First-principles data

amorphous multicomponent oxide with In, Ga and Zn cations in a mole ratio of 2:3:1, O atom (neighbours Ga at 1.85 Å (which has 4 O), Zn at 1.98 Å (5 O), In at 2.07 Å (4 O)), pristine, quenched model 2, 1 eV broadening, energies calibrated against the measured ZnO peak by r²SCAN with half a core hole (remark: such values missed their lab check; a learned potential made the glass) → O K-edge absorption threshold (taken at a cross-section of 0.25 Mb) 532.07 eV, spectral centroid Ec of the oxygen K-edge absorption in the range 528 to 548 eV 538.64 eV, O K-edge XAS peak position (1st of 3 peaks) 535.6 eV, O K-edge XAS peak position (peak 2 of 3) 537.4 eV, O K-edge absorption peak energy (3rd of 3 peaks) 541.8 eV
(CH3)2NNH2 adsorbed on Ir(111) precovered with 2.5 Me-amd per nm², 1.61 nm² cell, Me-amd: N,N'-dimethylacetamidinate by rev-vdW-DF2 (remark: this method missed its lab check on clean surfaces) → adsorption energy, with more negative values meaning stronger binding -1.03 eV
Mo2N (space group I41/amd), free-standing 0.85 nm thick (100) film, 4 atomic layers, 300 K, current along [001] by r2SCAN (remark: not checked against measurements) → width-normalised ballistic conductance for a chemical potential shift of -0.2 eV 4.94 G₀/nm, width-normalised ballistic conductance for a chemical potential shift of -0.1 eV 4.26 G₀/nm, width-normalised ballistic conductance for a chemical potential shift of +0.1 eV 4.44 G₀/nm, width-normalised ballistic conductance for a chemical potential shift of +0.2 eV 5.25 G₀/nm
β-Si3N4(0001) with 6.0 NH2 and 6.0 NH per nm², reaction N-SiH2(NHtBu)* + N → N-SiH(NHtBu)* + NH (hydrogen abstraction by a radical; following N-H* + SiH2(NHtBu)2 → N-SiH2(NHtBu)* + tBuNH2; the grafted Si is bonded to one NH of the surface), 1.50 nm² cell by HSE06-D3(BJ)//r²SCAN+rVV10 → theoretical thin-slab band gap including surface states before the reaction 4.18 eV, vacuum-aligned highest occupied eigenvalue of the initial slab -4.97 eV, E_LUMO − E_vac of the slab before reaction -0.79 eV, theoretical electronic gap of the thin slab model with its surface states in the TS structure 2.64 eV, theoretical post-reaction bandgap of the thin slab with surface states included and any volatile product desorbed 2.78 eV, post-reaction HOMO level of the slab relative to E_vac (any gaseous by-product removed) -4.43 eV
4H-silicon carbide, Mg-for-Si substitution complexed with an As-for-Si substitution, 4H polytype, charge +1, spin 1, on the hexagonal site of Si and the quasi-cubic site of Si, about Cs symmetry, nucleus: C with 4 Si at 1.88 to 1.89 Å, 2.88 Å from the atom with the most spin, mean of 2 alike by DD-PBE0 on HSE06 geometries → isotropic HFCC for ¹³C 6.63 MHz, axial component b of the carbon-13 hyperfine tensor (A∥ = a + 2b) 3.37 MHz, spin-up minus spin-down electron count in the atom's Voronoi cell 0.061 electrons
α-cristobalite SiO2(101) with 4.9 Cl per nm², recoil ejection of Si from the surface, kick along the outward normal to the Si atom, which has 4 Si-O bonds to the surface and lies 3.37 Å below the highest atom, 1.63 nm² cell at 0 K, one trajectory after a recoil of 28.59 eV, the departing fragment being the kicked atoms with any ligands that hung on them, less any that have broken away by r²SCAN molecular dynamics → restoring force on the departing fragment at 3.95 fs 13.54 eV/Å, restoring force on the departing fragment at 8.39 fs 5.23 eV/Å, restoring force on the departing fragment at 13.17 fs 6.56 eV/Å, restoring force on the departing fragment at 17.52 fs 8.04 eV/Å, restoring force on the departing fragment at 23.6 fs 6.95 eV/Å, restoring force on the departing fragment at 31.13 fs 4.21 eV/Å
hexagonal gallium nitride, Zn-for-Ga substitution complexed with a B-for-Ga substitution, most stable configuration of each charge state by HSE06 (remark: not checked against measurements) → formation energy relative to the unstrained crystal at -1.5% hydrostatic volume strain, defect charge 0 -95 meV, formation energy relative to the unstrained crystal at +1.5% hydrostatic volume strain, defect charge 0 83 meV, E_form(ε_biax = -2%) − E_form(ε_biax = 0), (001) plane, q = 0 -139 meV, E_form(ε_biax = +2%) − E_form(ε_biax = 0), (001) plane, q = 0 23 meV, ΔE_form (-1% strain, uniaxial stress ∥ [100], q = 0, most stable orientation) -55 meV, ΔE_form (+1% strain, uniaxial stress ∥ [100], q = 0, most stable orientation) -16 meV
fluorinated monoclinic HfO2(001), with 7.6 bridging F per nm², N atom (bonded to H and 2 C, and to Hf of the surface; donating an H bond to O) of intact adsorbed HNMe2, coverage 0.95 per nm² by PBEsol ΔSCF on r²SCAN+rVV10 geometries (remark: not checked against measurements; one of several forms of this termination; the surface is metastable, as it has a lower form) → N 1s BE shift relative to N bonded to H and 2 C in gaseous HNMe2 0.68 eV
amorphous multicomponent oxide with In, Ga and Zn cations in a mole ratio of 1:3:6, O atom (bonded to 2 Ga and 1 Zn; 3.80 Å from the defect) at an O vacancy holding one H (charge -1; as H on metal; the missing O was bonded to 1 In, 1 Ga and 2 Zn; nearest metals Zn at 1.9 Å, Zn at 2.0 Å, Ga at 2.0 Å, In at 2.2 Å and Zn at 2.8 Å) by r2SCAN (remark: such values missed their lab check; a learned potential made the glass; it may ionize in a larger cell; metals trap two of the electrons, and in HSE06 such forms are almost never as stable as charge +1) → C_Q(¹⁷O) 4.84 MHz, η (EFG) 0.67
cation-codoped polar orthorhombic Hf0.5Zr0.5O2 containing La (6.25% of cation sites) and P (6.25% of cation sites), zero stress, single Hf14Zr14La2P2O64 SQS, lowest-energy unconstrained switching path found, 32 f.u. reversed by r2SCAN (remark: not checked against measurements; the polar phase is strongly distorted; a more distorted form of the stress-free polar phase is lower; the path passes a structure below both polar states; its saddle is one of uniform reversal) → activation barrier for ferroelectric switching 4.9 meV per formula unit
rocksalt magnesium oxide, Ni-for-Mg substitution, charge +1, spin 1/2, about D4h symmetry by r²SCAN on HSE06 geometries → total net spin on magnesium atoms 0.01 electrons, total net spin on nickel atoms 0.89 electrons, total net spin on oxygen atoms 0.10 electrons
2H-aluminum nitride, H interstitial complexed with a Ti-for-Al substitution, total magnetic moment 0 μB for q = +2 and 1 μB for q = +1, metastable configuration at q = +2 by HSE06 (remark: one charge is never the lowest (negative U); the pair isn't bound at some charges; from an extrapolated curve; such barriers missed their lab check, and real ones can be far lower) → electron capture barrier Eb (classical, CCD, initial charge state q = +2) 1.48 eV